DFT results

compound, symmetry, functional, remark, top optical phonon [cm⁻¹]
monoclinic ordered RbTe₀.₇₅Se₀.₂₅, Pm, PET-OMat-S (machine-learned potential), without LO-TO splitting, 190
tetragonal Ba2 Ga1 Nb1 O6, P4/mmm, HSE06, without LO-TO splitting, 707
orthorhombic ordered LuSe₀.₂₅S₀.₇₅, Cmmm, PET-OMAD-S (machine-learned potential), without LO-TO splitting, 321
trigonal Pt2 Tl3, P-3m1, AM05, without LO-TO splitting, 150